{"compound": "wurtzite gallium(III) nitride", "space_group": "No. 186", "system": "pair made of a lithium-for-gallium substitution and an iron-for-gallium substitution (LiGa–FeGa), charge 0, spin 5/2, about C1 symmetry, nucleus: Ga with 4 N at 1.94 to 1.95 Å, 3.21 Å from the atom with the most spin", "method": "DD-PBE0 on HSE06 geometries", "remark": "the ground state is unsure; may be spin-contaminated; the isotropic part lacks core polarization", "isotropic ⁶⁹Ga hyperfine coupling a [MHz]": 18.3, "axial ⁶⁹Ga hyperfine coupling b (A∥ = a + 2b) [MHz]": 1.85}